Computed values

- tetragonal La₄OPb₂ (I4/mmm, tetragonal), uniaxial strain ε = -3.6% along [100]: PET-OMat-S (machine-learned potential) energy relative to the unstrained cell 8.773 meV/atom, uniaxial stress, positive in tension -2.697 GPa
- rhombohedral CaO₈Pd₄ (R3̄m, rhombohedral), +3% equibiaxial strain in (0001), other strain components zero: LDA energy relative to the unstrained cell 22.04 meV/atom, mean in-plane stress, positive in tension 8.277 GPa
- orthorhombic N₂NbTa (Imm2, orthorhombic), biaxially strained by -3% in the (001) plane: PBEsol energy relative to the unstrained cell 55.01 meV/atom, mean in-plane stress, positive in tension -28.67 GPa
- monoclinic Li₂MgS₆Y₃ (C2/m, monoclinic), sheared by +0.75% between the [001] and [010] axes: PET-MAD-S 1.6 (machine-learned potential) energy relative to the unstrained cell 0.111 meV/atom, shear stress 0.254 GPa
- tetragonal AlAu₂GaY (P4/nmm, tetragonal), +1.6% equibiaxial strain in (001), other strain components zero: PBEsol (remark: doubtful) energy relative to the unstrained cell 6.790 meV/atom
- O3-sodium cobalt oxide (R3̄m, rhombohedral), uniaxial strain ε = -0.5% along [11̄00]: PET-OMat-S (machine-learned potential) energy relative to the unstrained cell 0.200 meV/atom, uniaxial stress, positive in tension -1.342 GPa
- tetragonal LaOSe₂Te (P4/nmm, tetragonal), biaxially strained by +1.5% in the (001) plane: MACE-MPA-0 (machine-learned potential) energy relative to the unstrained cell 4.652 meV/atom, mean in-plane stress, positive in tension 2.028 GPa
- tetragonal CoPbRh₂ (I4/mmm, tetragonal), sheared by +1.5% between the [001] and [100] axes: PET-OMat-S (machine-learned potential) energy relative to the unstrained cell 0.717 meV/atom, shear stress 0.969 GPa